Simulation summary

Crystal; Symmetry; Theory; Refractive index in the long-wavelength limit; ε∞; n(589 nm); Long-wavelength refractive-index anisotropy; Optical birefringence at 589 nm; Abbe value
AsBaO6V; No. 14; r²SCAN shifted to the HSE06 gap; 1.93; 3.72; 1.98; 0.118; 0.135; 25